| Crystal | Symmetry | Case | Functional | Remark | Result |
|---|---|---|---|---|---|
| FeInB<sub>2</sub>O<sub>6</sub> | R-3, rhombohedral | mercury at the indium position, 1/7 substitution | r2SCAN | not the ground state | lattice constant a 4.747 Å; c-axis lattice parameter 15.06 Å; mean distance between the dopant and its 6 nearest neighbours 2.301 Å; per-atom volume change ΔV/V<sub>0</sub> 0.703 % |
| Mo<sub>3</sub>WTa | I4mm, tetragonal | vanadium at the tantalum position, dopant: V, 20% | r2SCAN | - | lattice constant a 3.165 Å; c-axis lattice parameter 15.89 Å; mean distance between the dopant and its 8 nearest neighbours 2.748 Å; per-atom volume change ΔV/V<sub>0</sub> -1.084 % |
| RuMnCrSb | F-43m, cubic | - | r2SCAN | - | lattice constant a 6.331 Å |
| TcP<sub>3</sub> | Pnma, orthorhombic | - | r2SCAN | - | lattice constant a 15.39 Å; unit-cell parameter b 3.118 Å; c-axis lattice parameter 5.140 Å; ρ 5.140 g/cm3; nearest-neighbor distance averaged over all atoms 2.247 Å; shortest nearest-neighbor distance 2.205 Å |